Al1 As2 O7 Rb1 (P-1, no. 2), hole transport / HSE06+SOC (remark: The holes are so heavy that they may hop rather than move in bands, which the calculation assumes) / thermopower at 300 K for a doping level of 1e+18 cm⁻³: 720 μV K⁻¹ / thermopower at 300 K for a doping level of 1e+19 cm⁻³: 522 μV K⁻¹ / thermopower at 300 K for a doping level of 1e+20 cm⁻³: 324 μV K⁻¹ / thermopower at 300 K for a doping level of 1e+21 cm⁻³: 130 μV K⁻¹
Ba3Sr2Si2N6 (C2/c), holes / HSE06+SOC / thermopower at 300 K for a doping level of 1e+18 cm⁻³: 605 μV K⁻¹ / thermopower at 300 K for a doping level of 1e+19 cm⁻³: 407 μV K⁻¹ / thermopower at 300 K for a doping level of 1e+20 cm⁻³: 216 μV K⁻¹ / thermopower at 300 K for a doping level of 1e+21 cm⁻³: 80 μV K⁻¹
Ca1 F6 Zn2 (C2/m, no. 12), CB electrons / HSE06+SOC / thermopower at 300 K for a doping level of 1e+18 cm⁻³: -416 μV K⁻¹ / thermopower at 300 K for a doping level of 1e+19 cm⁻³: -224 μV K⁻¹ / thermopower at 300 K for a doping level of 1e+20 cm⁻³: -75 μV K⁻¹
La1 Mo1 N3 (C2/c, no. 15), CB electrons / r²SCAN+SOC / thermopower at 300 K for a doping level of 1e+18 cm⁻³: -689 μV K⁻¹ / thermopower at 300 K for a doping level of 1e+19 cm⁻³: -491 μV K⁻¹ / thermopower at 300 K for a doping level of 1e+20 cm⁻³: -296 μV K⁻¹ / thermopower at 300 K for a doping level of 1e+21 cm⁻³: -114 μV K⁻¹
Ca2Nb2O7 (C2/m), holes / r²SCAN+SOC / thermopower at 300 K for a doping level of 1e+18 cm⁻³: 741 μV K⁻¹ / thermopower at 300 K for a doping level of 1e+19 cm⁻³: 543 μV K⁻¹ / thermopower at 300 K for a doping level of 1e+20 cm⁻³: 349 μV K⁻¹ / thermopower at 300 K for a doping level of 1e+21 cm⁻³: 171 μV K⁻¹
As4 Mg1 (P4₁2₁2, no. 92), hole transport / HSE06+SOC / thermopower at 300 K for a doping level of 1e+18 cm⁻³: 588 μV K⁻¹ / thermopower at 300 K for a doping level of 1e+19 cm⁻³: 393 μV K⁻¹ / thermopower at 300 K for a doping level of 1e+20 cm⁻³: 221 μV K⁻¹ / thermopower at 300 K for a doping level of 1e+21 cm⁻³: 79 μV K⁻¹
Cu1 In1 Mg2 S4 (I-42m, no. 121), hole transport / HSE06+SOC / thermopower at 300 K for a doping level of 1e+18 cm⁻³: 668 μV K⁻¹ / thermopower at 300 K for a doping level of 1e+19 cm⁻³: 471 μV K⁻¹ / thermopower at 300 K for a doping level of 1e+20 cm⁻³: 279 μV K⁻¹ / thermopower at 300 K for a doping level of 1e+21 cm⁻³: 121 μV K⁻¹
Ba₂V₂O₇ (barium pyrovanadate) (P-1, no. 2), hole transport / HSE06+SOC / thermopower at 300 K for a doping level of 1e+18 cm⁻³: 724 μV K⁻¹ / thermopower at 300 K for a doping level of 1e+19 cm⁻³: 526 μV K⁻¹ / thermopower at 300 K for a doping level of 1e+20 cm⁻³: 327 μV K⁻¹ / thermopower at 300 K for a doping level of 1e+21 cm⁻³: 125 μV K⁻¹